{"formula": "SbTe", "sg": "Fm-3m, #225", "case": "using the AsTe cell parameters", "xc": "v2-sregTM", "N(E) within ~0.2 eV of E_F [states/eV per atom]": 0.498, "average Fermi velocity [10⁵ m/s]": 15.41}
{"formula": "Ag3KS2", "sg": "R-3m, #166", "xc": "PBEsol", "mean atomic volume [Å³/atom]": 22}
{"formula": "Hg2ZnSTe2", "sg": "P3m1, #156", "xc": "SG4", "formation enthalpy [eV per atom]": -0.2}
{"formula": "CuRh8", "sg": "I4/mmm, #139", "case": "at a pressure of 8 GPa", "xc": "r2SCAN", "N(E) within ~0.2 eV of E_F [states/eV per atom]": 1.574}
{"formula": "C20H14S2", "sg": "P21/c, #14", "case": "at a pressure of 3 GPa", "xc": "r2SCAN+D3(BJ)", "CBM effective mass [m₀]": 1.28}
{"formula": "BeCu2GeS4", "sg": "Aem2", "xc": "r2SCAN+D3(BJ)", "remark": "doubtful: it includes the strain energy of another functional's geometry", "formation enthalpy [eV per atom]": -0.7}
{"formula": "NbMoSeTe3", "sg": "P-6m2", "case": "-1.5% uniaxial strain along [1-100]", "xc": "rev-vdW-DF2", "mean atomic volume [Å³/atom]": 24}
{"formula": "CoCu3", "sg": "Immm, #71", "xc": "MACE-MPA-0 (machine-learned potential)", "lowest optical phonon frequency at Γ (imaginary shown as negative) [1/cm]": -84.63}